At the rev-vdW-DF2 level, an adlayer of vtms on Cu(111) (1.41 nm² cell, vtms: vinyltrimethylsilane, SiC5H12) shows a work function (0.7 per nm²) of 4.39 eV, a mean Bader charge per adsorbate (0.7 per nm²) of -0.07 e, a work function (1.4 per nm²) of 4.02 eV, a mean Bader charge per adsorbate (1.4 per nm²) of -0.09 e, a work function (2.1 per nm²) of 3.79 eV and a mean Bader charge per adsorbate (2.1 per nm²) of -0.12 e.

According to rev-vdW-DF2, SiCl on Ru(0001) (1.02 nm² cell) has a work function (10.8 per nm²) of 4.90 eV and a mean Bader charge per adsorbate (10.8 per nm²) of 0.46 e.